{"formula": "antimony cluster (n = 4) on a bare GaN(10-10) substrate", "case": "unreacted with the surface", "xc": "DFT-PBEsol", "remark": "the same calculation in r2SCAN+rVV10 missed its lab check", "energy of the heaped or upright form less the flat-lying form [eV]": 0.79}
{"formula": "palladium cluster (n = 6) on a bare TiN(100) substrate", "case": "unreacted with the surface", "xc": "RPBE", "remark": "the same calculation in r2SCAN+rVV10 missed its lab check; a larger cell may hold a lower, longer shape", "energy of the heaped or upright form less the flat-lying form [eV]": -0.27}
{"formula": "adsorbed Nb cluster of size n = 4 on Ru(0001)", "case": "unreacted with the surface", "xc": "r²SCAN+rVV10", "remark": "this method missed its lab check", "energy of the heaped or upright form less the flat-lying form [eV]": 1.93}
{"formula": "Cu_6 on single-layer MoSe2", "case": "unreacted with the surface", "xc": "HSE06+D3(BJ)//r²SCAN+rVV10", "remark": "the same calculation in r2SCAN+rVV10 missed its lab check", "energy of the heaped or upright form less the flat-lying form [eV]": -0.17}
{"formula": "a 5-atom Mn cluster on monolayer h-BN", "case": "unreacted with the surface", "xc": "r²SCAN+rVV10", "remark": "this method missed its lab check; the flat form may be barely stable, or a saddle; its magnetic state differs between methods", "energy of the heaped or upright form less the flat-lying form [eV]": -1.45}
{"formula": "ruthenium cluster (n = 3) on a bare NiAl(110) substrate", "case": "unreacted with the surface", "xc": "RPBE", "remark": "the same calculation in r2SCAN+rVV10 missed its lab check; its magnetic state differs between methods", "energy of the heaped or upright form less the flat-lying form [eV]": 1.35}
{"formula": "adsorbed Mo cluster of 4 atoms on alpha-cristobalite SiO2 (101) having 4.9 NH2 sites per nm²", "case": "unreacted with the surface", "xc": "HSE06+D3(BJ)//r²SCAN+rVV10", "remark": "the same calculation in r2SCAN+rVV10 missed its lab check; may include a change of the surface itself; the surface is metastable, as it has a lower form", "energy of the heaped or upright form less the flat-lying form [eV]": -0.25}
{"formula": "adsorbed Ag cluster of size n = 6 on Cu(111)", "case": "unreacted with the surface", "xc": "r²SCAN+rVV10", "remark": "this method missed its lab check; a larger cell may hold a lower, longer shape", "energy of the heaped or upright form less the flat-lying form [eV]": 0.39}
{"formula": "supported Pt_5 cluster on bare c-TaN(100) with a distorted substrate", "case": "unreacted with the surface", "xc": "DFT-PBEsol", "remark": "the same calculation in r2SCAN+rVV10 missed its lab check; a soft, vacancy-free slab, unlike the real crystal", "energy of the heaped or upright form less the flat-lying form [eV]": 1.08}
{"formula": "4-atom rhodium nucleus on the clean monoclinic HfO2(-111) surface", "case": "unreacted with the surface", "xc": "DFT-PBEsol", "remark": "the same calculation in r2SCAN+rVV10 missed its lab check", "energy of the heaped or upright form less the flat-lying form [eV]": -0.82}
{"formula": "a 2-atom Cu cluster on bare MgO(100)", "case": "unreacted with the surface", "xc": "DFT-PBEsol", "remark": "the same calculation in r2SCAN+rVV10 missed its lab check", "energy of the heaped or upright form less the flat-lying form [eV]": -0.20}
{"formula": "In3 cluster on H-terminated Si(111) (one H per top Si atom)", "case": "unreacted with the surface", "xc": "r²SCAN+rVV10", "remark": "this method missed its lab check; rests on an intact structure that is metastable against reacting with the surface", "energy of the heaped or upright form less the flat-lying form [eV]": 0.05}
{"formula": "Cu4 adsorbed on the fluorinated α-Al2O3(0001) surface with 15.3 bridging F atoms per nm²", "case": "unreacted with the surface", "xc": "r²SCAN+rVV10", "remark": "this method missed its lab check", "energy of the heaped or upright form less the flat-lying form [eV]": -0.12}
{"formula": "4-atom silver cluster supported on bare β-Si3N4(0001)", "case": "unreacted with the surface", "xc": "DFT-PBEsol", "remark": "the same calculation in r2SCAN+rVV10 missed its lab check; the surface is metastable, as it has a lower form", "energy of the heaped or upright form less the flat-lying form [eV]": -0.01}
{"formula": "silver cluster (n = 3) on a bare TaC(100) substrate", "case": "unreacted with the surface", "xc": "DFT-PBEsol", "remark": "the same calculation in r2SCAN+rVV10 missed its lab check", "energy of the heaped or upright form less the flat-lying form [eV]": 0.32}
{"formula": "a 5-atom Au cluster on Ag(111)", "case": "unreacted with the surface", "xc": "r²SCAN+rVV10", "remark": "this method missed its lab check; a larger cell may hold a lower, longer shape", "energy of the heaped or upright form less the flat-lying form [eV]": 0.42}